Calculated properties

YTiAg₄ (Cmmm, No. 65), in the YScAg₄ lattice | SCAN | magnetic moment: 0.21 μB per atom
Co₅Al₄Si (P4/mmm, No. 123) | DFT-PBEsol | magnetic moment: 0.11 μB per atom
SrZrCo₂ (P4/mmm, No. 123) | PBEsol+SOC | magnetic moment: 0.23 μB per atom
Cu₂Ge₃O₈ (C2/m, No. 12) | PBEsol+U (remark: not the ground state) | magnetic moment: 0.15 μB per atom
L12 CrPt₃, under biaxial strain of +2.25% in the (110) plane, other dimensions fixed | r2SCAN+SOC | magnetic moment: 0.77 μB per atom; vs experiment: unstrained CrPt3 (Cu3Au type, Pm-3m): saturation moment per atom = 0.545 μB (0 K, ordered state)
Mn3Si (Pm-3n), on the lattice of Mo3Si | DFT (LDA) | magnetic moment: 1.13 μB per atom
RbNiAsF6 (P3), on the lattice of RbNiSbF6 | PBEsol0 | magnetic moment: 0.22 μB per atom
MnTe (Cmc21), +2.4% uniaxial strain along [100], other dimensions held | optB88-vdW+U | magnetic moment: 0.00 μB per atom
PtTiTe₃S (P3m1, No. 156), in the PtPdTe₃S lattice | r2SCAN+SOC | magnetic moment: 0.06 μB per atom
LaTi₂Ga₂ (I4/mmm, No. 139), in the LaSc₂Ga₂ lattice | MS-PBEl | magnetic moment: 0.50 μB per atom
RhCo₂Sn (P4/mmm, No. 123) | HSEsol | magnetic moment: 0.89 μB per atom
Pt8Ni2ZnHg (I4/mmm) | DFT-r2SCAN | magnetic moment: 0.29 μB per atom